Simulation summary

formula; symmetry; case; functional; remark; result
ferroelectric lithium metaniobate; R3c; Cr substitutional on Nb; DFT (r2SCAN); -; "Cr–O nearest-neighbour bond length for charge +1 1.66 angstrom; distance of the Cr atom from the lattice site, charge +1 0.07 angstrom; Cr–O nearest-neighbour bond length for charge 0 1.66 angstrom; distance of the Cr atom from the lattice site, charge 0 0.05 angstrom; Cr–O nearest-neighbour bond length for charge -2 1.95 angstrom; distance of the Cr atom from the lattice site, charge -2 0.12 angstrom"
t-hafnium(IV) oxide; -; Cr substitutional on Hf; DD-RSH-CAM; this charge state isn't settled; "Cr–O nearest-neighbour bond length for charge +2 1.62 angstrom; distance of the Cr atom from the lattice site, charge +2 0.00 angstrom; Cr–O nearest-neighbour bond length for charge +1 1.70 angstrom; distance of the Cr atom from the lattice site, charge +1 0.00 angstrom; Cr–O nearest-neighbour bond length for charge 0 1.80 angstrom; distance of the Cr atom from the lattice site, charge 0 0.02 angstrom"
bixbyite diindium trioxide; Ia-3; Cr substitutional on In, on the 24d site with 6 O neighbours at a mean 2.19 Å; DFT (r2SCAN); this charge state isn't settled; "Cr–O nearest-neighbour bond length for charge 0 2.02 angstrom; distance of the Cr atom from the lattice site, charge 0 0.04 angstrom"
alpha-quartz silicon(IV) oxide; P3221; Cr substitutional on Si; DD-RSH-CAM; -; "Cr–O nearest-neighbour bond length for charge +2 1.59 angstrom; distance of the Cr atom from the lattice site, charge +2 0.01 angstrom; Cr–O nearest-neighbour bond length for charge +1 1.64 angstrom; distance of the Cr atom from the lattice site, charge +1 0.04 angstrom; Cr–O nearest-neighbour bond length for charge 0 1.72 angstrom; distance of the Cr atom from the lattice site, charge 0 0.06 angstrom"
periclase (magnesium monoxide); -; Cr substitutional on Mg; hybrid DFT (HSE06); -; "Cr–O nearest-neighbour bond length for charge +2 1.92 angstrom; distance of the Cr atom from the lattice site, charge +2 0.00 angstrom; Cr–O nearest-neighbour bond length for charge 0 2.09 angstrom; distance of the Cr atom from the lattice site, charge 0 0.00 angstrom"
cubic perovskite strontium titanium trioxide; -; Cr substitutional on Ti; DD-RSH-CAM; -; "Cr–O nearest-neighbour bond length for charge +2 1.63 angstrom; distance of the Cr atom from the lattice site, charge +2 0.23 angstrom; Cr–O nearest-neighbour bond length for charge 0 1.90 angstrom; distance of the Cr atom from the lattice site, charge 0 0.00 angstrom; Cr–O nearest-neighbour bond length for charge -1 1.98 angstrom; distance of the Cr atom from the lattice site, charge -1 0.00 angstrom"
B-Ta2O5; C2/c; Cr on Ta's site; hybrid DFT (HSE06); -; "Cr–O nearest-neighbour bond length for charge +1 1.56 angstrom; distance of the Cr atom from the lattice site, charge +1 0.09 angstrom; Cr–O nearest-neighbour bond length for charge 0 1.56 angstrom; distance of the Cr atom from the lattice site, charge 0 0.08 angstrom; Cr–O nearest-neighbour bond length for charge -1 1.71 angstrom; distance of the Cr atom from the lattice site, charge -1 0.12 angstrom"
ordered Hf0.5Zr0.5O2; Cmmm; Cr substitutional on Hf; DFT (r2SCAN); -; "Cr–O nearest-neighbour bond length for charge +2 1.72 angstrom; distance of the Cr atom from the lattice site, charge +2 0.24 angstrom; Cr–O nearest-neighbour bond length for charge -2 2.08 angstrom; distance of the Cr atom from the lattice site, charge -2 0.00 angstrom"